DFT results

tetragonal thiourea (space group P4/nmm) by r²SCAN+D3(BJ) -> calculated density 1.447 g/cm^3, average nearest-neighbor distance ⟨dNN⟩ 1.144 Å, lattice constant a 5.332 Å, unit cell dimension c 6.146 Å, avg. 1NN shell distance (S site) 1.597 Å
orthorhombic MnPtCo₄ (space group Cmmm) by r2SCAN -> calculated density 11.09 g/cm^3, average nearest-neighbor distance ⟨dNN⟩ 2.470 Å, lattice constant a 3.653 Å, lattice constant b 10.94 Å, unit cell dimension c 3.643 Å, avg. NN distance at the Co site (12 neighbors) 2.554 Å
tetragonal Al₇NSb₆ (space group I4̄m2) by HSE06 -> calculated density 4.349 g/cm^3, average nearest-neighbor distance ⟨dNN⟩ 2.531 Å, lattice constant a 4.180 Å, unit cell dimension c 40.79 Å, avg. NN distance at the N site (4 neighbors) 2.171 Å
tetragonal LiBa₄TaNb₂O₁₂ (space group I4/mmm) by HSE06 -> calculated density 6.714 g/cm^3, average nearest-neighbor distance ⟨dNN⟩ 2.157 Å, lattice constant a 8.195 Å, unit cell dimension c 8.213 Å, avg. NN distance at the Ba site (12 neighbors) 2.901 Å
trigonal TiW₄Se₁₀ (space group P3̄m1) by r²SCAN+rVV10 -> calculated density 8.304 g/cm^3, average nearest-neighbor distance ⟨dNN⟩ 2.545 Å, lattice constant a 3.378 Å, unit cell dimension c 31.83 Å, avg. NN distance at the Ti site (6 neighbors) 2.518 Å
Sn3SeTe2 (space group P-3m1), P3m1 order with 17% unlike pairs by PBEsol -> calculated density 6.539 g/cm^3, average nearest-neighbor distance ⟨dNN⟩ 3.069 Å, lattice constant a 4.354 Å, unit cell dimension c 21.35 Å
CsNaMnH6 (space group F-43m) by PBEsol -> calculated density 2.537 g/cm^3, average nearest-neighbor distance ⟨dNN⟩ 1.935 Å, lattice constant a 8.280 Å, avg. NN distance at the Cs site (12 neighbors) 2.959 Å
AmCl2 (space group P21/c) by PBEsol -> calculated density 6.590 g/cm^3, average nearest-neighbor distance ⟨dNN⟩ 2.836 Å, lattice constant b 7.113 Å, conventional unit cell angle β 98.88 degrees, avg. 1NN shell distance (Cl site) 2.872 Å [experiment: AmCl2 (PbCl2 type, Pnma): density 6.78 g/cm³]
rhombohedral Co₃Cu₄ (space group R3m) by PBEsol -> calculated density 9.372 g/cm^3, average nearest-neighbor distance ⟨dNN⟩ 2.451 Å, lattice constant a 2.477 Å, unit cell dimension c 43.13 Å, avg. NN distance at the Co site (12 neighbors) 2.476 Å
monoclinic Sn₂Cd₂Se₃Te (space group C2/m) by r2SCAN -> calculated density 6.504 g/cm^3, average nearest-neighbor distance ⟨dNN⟩ 2.876 Å, lattice constant a 13.89 Å, lattice constant b 4.243 Å, unit cell dimension c 7.285 Å, conventional unit cell angle β 100.6 degrees
Ru7Al (space group Fm-3m) by PBEsol -> calculated density 11.34 g/cm^3, average nearest-neighbor distance ⟨dNN⟩ 2.669 Å, lattice constant a 7.548 Å, avg. NN distance at the Ru site (12 neighbors) 2.669 Å
CsGaSe3 (space group Cc) by HSE06 -> calculated density 4.130 g/cm^3, average nearest-neighbor distance ⟨dNN⟩ 2.647 Å, lattice constant a 8.475 Å, lattice constant b 13.17 Å, unit cell dimension c 6.961 Å, conventional unit cell angle β 114.5 degrees